Simulation summary

| crystal | system | functional | remark | result |
|---|---|---|---|---|
| Pca2₁ Hf0.5Zr0.5O2 with 6.25% Ge on the cation sites | epitaxially strained to the (111) plane of the polar phase at -1% biaxial strain, in its own lowest-energy orientation, single Hf15Zr15Ge2O64 SQS | r2SCAN | not checked against measurements | pseudocubic lattice parameter, shortest axis 5.006 Å; middle pseudocubic lattice parameter 5.046 Å; longest cell edge in the pseudocubic setting 5.286 Å |
| a-In–Ga–Zn–O with cation ratio In:Ga:Zn = 1:2:1 | Zn atom (bonded to 4 O; 3.50 Å from the defect) at an O vacancy (charge +2; the missing O was bonded to 3 Ga; nearest metals Ga at 2.5 Å, Ga at 2.6 Å, Ga at 2.8 Å, Zn at 3.5 Å and Ga at 3.6 Å) | HSE06 on r²SCAN geometries | such values missed their lab check; a learned potential made the glass; includes a lasting rearrangement of the glass; the sign means little, as η is near 1 | zinc-67 quadrupolar coupling C_Q -13.3 MHz |